Simulation summary

crystal & method & remark & energy of a surface-bond-breaking form relative to the ground-state intact form [eV] \\
\hline
cluster of 5 Ni atoms on Ru(0001) precovered with 0.25 ML of O at hcp sites in a (2×2) pattern & r2SCAN+rVV10 & the slab's magnetism may be an artefact; this method missed its lab check; reactions weren't searched for, so a lower one may exist & -0.44 \\
4-atom Co cluster on α-cristobalite SiO$_2$(101) at 4.9 F nm⁻² & r2SCAN+rVV10 & this method missed its lab check; reactions weren't searched for, so a lower one may exist & -0.55 \\